Computed values

Calculations on Mn<sub>7</sub>Sb<sub>2</sub>S<sub>10</sub> (space group No. 12) with HSE06 hybrid DFT yield a calculated E<sub>gap</sub> of 1.90 eV.
With r2SCAN+U, we obtain for Ba3Mn7O10 (space group Cmcm) a calculated E<sub>gap</sub> of 1.69 eV.
Calculations on Sr2PbTiO6 (space group P21/c) with r2SCAN, without spin-orbit coupling, over all directions yield a CBM effective mass of 0.41 mₑ.
Calculations on LiMn<sub>2</sub>B<sub>7</sub> (space group No. 6) with r2SCAN meta-GGA yield a shear modulus of elasticity of 144 GPa and a Young's modulus of elasticity of 356 GPa.